Crystal	System	Method	Length of the newly formed Si-O bond in the product [Å]	Length of the newly formed O-H bond in the product [Å]
bare α-quartz SiO2(0001), closed by siloxane bridges	etch step (*O)2SiF2 + H2O(g) → (*O)SiF2(OH) + *OH (H2O breaking the Si-O back bond; once the site has reacted with 2 HF), 1.44 nm² cell	r²SCAN+rVV10	1.60	0.96